compound	system	method	remark	change in formation energy at a hydrostatic volume change of +1.5% (charge +1, Fermi level at the valence band top) [meV]	change in formation energy at +2% biaxial strain in the (001) plane in the most favourable orientation (charge +1, Fermi level at the valence band top) [meV]	change in formation energy at +1% strain under uniaxial stress along [110] in the most favourable orientation (charge +1, Fermi level at the valence band top) [meV]
Si	Li(i)-V(Si) complex, most stable geometry for each charge state	HSE	the spin is unsure	-59	-1	-24